Computed values

With GLLB-SC, we obtain for Ba5Sr3Zn4S12 (Pm, monoclinic) a computed band gap of 4.03 eV.
Calculations on a (11-20) slab of FeNi (R-3m, rhombohedral) (t_film = 5.0 Å) with GGA-PBE yield a computed band gap of 0.00 eV.
In the lab, bulk ZnS (2H, P63mc) shows a band gap of 3.91 eV (2 K, gap at Gamma). Calculations on a (10-10) slab of wurtzite ZnS (P63mc, hexagonal) (t_film = 10.0 Å) with HSE06@PBE yield a computed band gap of 3.35 eV.
Calculations on Ga2CO (P3m1, trigonal) with PBEsol+D3(BJ) yield a computed band gap of 0.00 eV.
Calculations on SnF2 (P41212, tetragonal) with GGA-PBE yield a computed band gap of 3.31 eV.
Calculations on Fe2Co3ZnO8 (Imm2, orthorhombic) with GGA-PBEsol yield a computed band gap of 0.00 eV.
Experiment gives Mg0.5Zn0.5O (alloy) a band gap of 4.5 eV (film). With r2SCAN+rVV10, we obtain for a (001) slab of MgZnO2 (I41/amd, tetragonal) (t_film = 10.6 Å) a computed band gap of 1.94 eV.
With GGA-PBE, we obtain for a (100) slab of Pd2Co3NiO6 (C2/m, monoclinic) (t_film = 14.2 Å) a computed band gap of 0.00 eV.